1. Y3Zn2Ga(110) (space group P4/mmm, no. 123), thickness t = 9.9 Å: r²SCAN density of states N(E) averaged over approximately E_F ± 0.2 eV 0.971 states/eV per atom
2. Co2PtSi2, film with its surfaces parallel to the (100) planes, thickness t ≈ 13 Å (ordered-cell indices): HISS density of states N(E) averaged over approximately E_F ± 0.2 eV 0.372 states/eV per atom
3. Hf4NbC2N3 (space group Cm, no. 8): HSE06 density of states N(E) averaged over approximately E_F ± 0.2 eV 0.231 states/eV per atom
4. ZrRhPdAl (space group I-4m2, no. 119): r²SCAN-L density of states N(E) averaged over approximately E_F ± 0.2 eV 0.425 states/eV per atom, average electron speed at the Fermi level 2.482 10⁵ m/s
5. ZnInSn (space group F-43m), (110) surface, 4.6 Å film: HISS (remark: doubtful) density of states N(E) averaged over approximately E_F ± 0.2 eV 0.459 states/eV per atom
6. Sc3Pt2Ga3(10-10) (space group P-62m, no. 189), thickness t = 18.3 Å: r²SCAN density of states N(E) averaged over approximately E_F ± 0.2 eV 0.533 states/eV per atom
7. HfNb4N5 (space group I4/m), (100) surface, 3.5 Å film: PBEsol density of states N(E) averaged over approximately E_F ± 0.2 eV 0.385 states/eV per atom
8. BaPt2GeBi(010) (space group P21/m, no. 11), thickness t = 9.3 Å: r²SCAN+SOC density of states N(E) averaged over approximately E_F ± 0.2 eV 0.479 states/eV per atom